Computed values

Task: estimate the rev-vdW-DF2 result for the reaction Ir(hfac)(CO)2* → Ir(CO)2* + hfac* on Ir(111) precovered with 5.0 O per nm² (1.61 nm² cell, hfac: hexafluoroacetylacetonate) (remark: the barrier may be far too high, as the path may not begin at the reactant's lowest pose; DFT didn't follow the whole path).
Answer: breaking Ir-O bond distance at the TS 2.71 Å, magnitude of the imaginary frequency at the transition state in the rigid-slab approximation 68 cm^-1, net adsorbate charge at the transition state from Bader analysis -0.60 e and ZPE(TS) − ZPE(reactant state) -0.06 eV